- diamond cubic Si [Fd-3m], interstitial Li, charge +1, no free-carrier scattering: HSE06 (partly with r²SCAN force constants) + T-matrix and Boltzmann transport (remark: the same calculation in r2SCAN missed its lab check on dopants that give free carriers) phonon thermal conductivity at room temperature and a defect density of 1 × 10¹⁷ cm⁻³ 174 W/m-K, phononic thermal conductivity at room temperature with 1 × 10¹⁸ defects per cubic centimeter 173 W/m-K, lattice thermal conductivity κ_l (300 K, 1e19 defects/cm³) 170 W/m-K, κ_L at room temperature with 1 × 10²⁰ defects/cm³ 147 W/m-K, 300 K lattice thermal conductivity at a defect density of 1E21 cm-3 95.0 W/m-K
- MgO, boron replacing magnesium, q = -1, B relaxed off-site, no electron–phonon scattering, defect density 1e20 cm⁻³: HSE06 (partly with r²SCAN force constants) + T-matrix and Boltzmann transport (remark: the same calculation in r2SCAN missed its lab check on dopants that give free carriers; the defect's scattering is probably a little low) k_L (T = 300 K, boundary scattering length 20 nm) 15.2 W/m-K, k_L (T = 300 K, boundary scattering length 100 nm) 22.3 W/m-K, k_L (T = 300 K, boundary scattering length 1000 nm) 29.4 W/m-K